Calculations on adsorbed NH2 on the Si-terminated (112) surface of tetragonal WSi2 (slab cell with a surface area of 1.24 nm²) with RPBE//rev-vdW-DF2 (remark: not checked against measurements; the surface itself rearranges; may be far too high, as forms that rebuild the surface were set aside) yield an average formation energy per adsorbate at a coverage of 16.9 nm⁻², relative to gas-phase NH3 and H2 of 0.43 eV.
Calculations on the bound vacancy–hydrogen pair in molybdenum in Im-3m (H neighboring 5 Mo, incl. vacancy formation, μ_H from H2(g)) with r2SCAN meta-GGA (remark: not checked against measurements) yield an E_sol (no ZPE) of 2.66 eV and a ZPE-corrected solution energy of 2.65 eV.
Calculations on an O atom (bonded to 1 In, 1 Ga and 2 Zn at 1.86 to 2.25 Å) in amorphous-phase InGaZnO4 (pristine, quenched model 1) with r2SCAN meta-GGA (remark: such values missed their lab check; a learned potential made the glass) yield an oxygen-17 quadrupolar coupling C_Q of 2.65 MHz and an EFG asymmetry parameter η of 0.25.
With r²SCAN+rVV10, we obtain for the reaction TaCl5 → TaCl4* + Cl* (dissociative adsorption) on Ir(111) clean surface (in-plane supercell area 1.02 nm²) (remark: not checked against measurements) a precursor-state adsorption energy before reaction (negative = bound) of -2.85 eV, an E(product) − E(separated reactants) of -3.05 eV and a reaction energy for the lowest-energy site found, from separated reactants to product of -3.13 eV.
With binary-encounter-Bethe (BEB) theory on Hartree-Fock orbitals with an ωB97M-V threshold, we obtain for gaseous AsOBr2 (name: dibromooxoarsenic) (remark: not checked against measurements; its ionization threshold is unsure) a Maxwell-averaged electron ionisation rate coefficient ⟨σv⟩ at Te = 2 eV of 2.5e-16 m³/s, a Maxwell-averaged electron ionisation rate coefficient ⟨σv⟩ at Te = 3 eV of 2.3e-15 m³/s, a Maxwell-averaged electron ionisation rate coefficient ⟨σv⟩ at Te = 5 eV of 1.6e-14 m³/s and a Maxwell-averaged electron ionisation rate coefficient ⟨σv⟩ at Te = 10 eV of 8.4e-14 m³/s.
Calculations on tetragonal (P42/nmc) HfO2 with Gd on 6.25% of the cation sites and compensating vacancies on 1.56% of the O sites (clamped to the polar phase's (111) plane at +2% biaxial strain, in its own lowest orientation, one quasi-random Hf30Gd2O63 cell) with r2SCAN meta-GGA (remark: the same calculation in r2SCAN+rVV10 missed its lab check; the tetragonal cell is distorted, and is tetragonal only on average) yield a tr(ε^S)/3 (static, relative) of 28.5, a static ε^S33 in the film frame, fourfold axis at ~55° to the film normal of 25.5, a smallest principal component of the clamped static dielectric tensor of 19.6, a middle eigenvalue of the static dielectric tensor at fixed strain of 29.7 and a highest principal static k value at fixed strain of 36.1.
With r2SCAN meta-GGA, we obtain for an In atom (bonded to 6 O; 2.65 Å from the defect) at interstitial H (charge -1; as a hydroxyl; nearest metals In at 2.4 Å, In at 2.5 Å, In at 2.6 Å, In at 2.9 Å and In at 3.1 Å) in amorphous In-Ga-Zn oxide (In:Ga:Zn = 10:1:1) (remark: not checked against measurements; a learned potential made the glass; it may ionize in a larger cell; metals trap two of the electrons, and in HSE06 such forms are almost never as stable as charge +1; without the cell's charged background, about 0.2 eV higher per unit of positive charge; with the core hole its sign may differ) an initial-state chemical shift of the In 1s binding energy from its mean in the defect-free film of 0.02 eV and a ΔEB(In 1s, initial state) with respect to the same site in the defect-free cell of 0.29 eV.
Calculations on the gas-phase dissociative ionization e⁻ + AcOMe → OAc + CH3⁺ + 2 e⁻ (parent molecule: methyl acetate) with CCSD(T)//ωB97X-D3(BJ) yield a 0 K thermochemical threshold energy of 13.53 eV.